Calculated properties

Q: What does PBE give for L12 ScGa3 (space group Pm-3m, cubic)?
A: The elastic tensor component C44 is 33.73 GPa, the Poisson's ratio νH in the Hill approximation is 0.289, the longitudinal wave speed cL in a polycrystal is 4.478 km/s, the polycrystalline shear wave velocity is 2.440 km/s and the Debye temperature from elastic wave velocities is 312.2 K.

Task: estimate the rigid-ion Morse (force field) result for Ba2ZrSnO6 (space group P4/mmm).
Answer: modulus of rigidity (Hill average) 99.10 GPa, Young's modulus (Voigt–Reuss–Hill average) 248.2 GPa, elastic tensor component C11 324.9 GPa, elastic tensor component C12 88.79 GPa, elastic tensor component C13 90.37 GPa and elastic tensor component C33 315.0 GPa

Q: What does PBEsol give for ordered PbSi0.5Ge1.5 (space group P3m1, trigonal)?
A: The mean atomic volume is 27.9 Å³/atom.

Q: What does PBE give for yttrium scandium tantalum oxide (YScTa2O8) (space group C2, monoclinic) ((001) plane strained biaxially by +0.5%)?
A: The longest O bond length in the first coordination shell is 1.973 Å and the relative change in the (001) interplanar spacing is -0.454 %.

Task: estimate the PBE result for ordered Mg0.25Zn0.75Se (space group Pm-3m, cubic) (remark: doubtful).
Answer: N(E) within ~0.2 eV of EF 0.226 states/eV per atom

Task: estimate the PET-OMat-S (machine-learned potential) result for Fe3CoPt4Mn4 (space group Pmm2) (remark: without LO-TO splitting).
Answer: maximum zone-center phonon frequency (no LO-TO splitting) 255 cm⁻¹

Q: What does r2SCAN give for indium selenide (In6Se7) (space group P21/m, monoclinic) (uniaxial strain ε = +0.8% along [010])?
A: The energy relative to the unstrained structure is 0.312 meV per atom and the σ_uniaxial (tensile > 0) is 0.494 GPa.

Task: estimate the r2SCAN+D4 result for MgSe (space group P63mc).
Answer: mean atomic volume 26.0 Å³/atom

Q: What does PBE give for silver aluminum indium telluride (Ag2AlInTe4) (space group I-4, tetragonal) ((001) plane strained biaxially by -1.6%)?
A: The mean atomic volume is 32.6 Å³/atom.

Q: What does SevenNet-l3i5 (machine-learned potential) give for BaCrSb2 (space group I4/mmm) (remark: doubtful: it relaxed to a cell whose proportions differ from the given one's by over 8%)?
A: The formation energy is -0.44 eV atom⁻¹.

Task: estimate the revPBE result for PdNiGeSi (space group Pmn21) (-1% biaxial strain in the (100) plane).
Answer: mean atomic volume 14.6 Å³/atom

Q: What does rev-vdW-DF2 give for WMo3SeTe7 (space group Pm, monoclinic) ((001) plane strained biaxially by +1.6%) (remark: doubtful)?
A: The energy relative to the unstrained structure is 5.288 meV per atom.